| compound | space group | theory | remark | highest zone-center phonon frequency [cm-1] |
|---|---|---|---|---|
| GdRhGa | Cmcm | PET-OMat-S (machine-learned potential) | without LO-TO splitting | 195 |